| Crystal | Space group | Theory | Computed bandgap [eV] |
|---|---|---|---|
| PtPd2Co4 | No. 65 | r²SCAN | 0.00 |
| Al4CuNi2Co | No. 166 | r²SCAN | 0.00 |
| BiKTeO6 | No. 149 | HSE06 | 3.09 |
| Y2NCl3 | Pbcn | HSE06 | 4.85 |
| ZnRuNiGe | No. 47 | HSE06 | 0.00 |
| NbV3Ga2C2 | P3m1 | r²SCAN | 0.00 |
| C10H18N2O6 | No. 4 | HSE06 | 4.33 |
| In2Au3Sb | No. 71 | HSE06 | 0.00 |